Simulation summary

* Zn substituting for Al at the Σ3 (111)[1-10] symmetric tilt grain boundary in RhAl with the CsCl structure, most energetically favourable site, 1 impurity atom per 0.61 nm²: DFT-r2SCAN shortest Zn-Al distance from the solute 2.34 Å, shortest Zn-Rh distance from the solute 2.51 Å, Voronoi volume of the Zn solute 13.8 Å³